## PdAs2 [I4/mmm], sheet, 1 layer
rev-vdW-DF2 results
remark: doubtful: it includes the strain energy of another functional's geometry
formation energy: 0.05 eV/atom

## TaNb2P3 [Fdd2]
PBEsol results
remark: doubtful: it includes the strain energy of another functional's geometry
formation energy: -1.08 eV/atom

## Al2B4P3N3 [C2]
PBEsol results
formation energy: -0.30 eV/atom

## TaNb3P3N [Pm]
PET-OMat-S (machine-learned potential) results
formation energy: -0.86 eV/atom

## Cu3Zn [Pmmm]
MACE-MPA-0 (machine-learned potential) results
formation energy: -0.05 eV/atom
observed: Cu3Zn (phase not stated): formation enthalpy = -30.1 kJ/mol, or -0.0781 eV/atom (298 K)

## MgFeF4 [Cmmm]
PBEsol results
formation energy: -2.65 eV/atom

## GeBiSbTe4 [R3m]
LDA results
remark: doubtful: it includes the strain energy of another functional's geometry
formation energy: -0.07 eV/atom

## In2S2Te [C2]
rev-vdW-DF2 results
formation energy: -0.47 eV/atom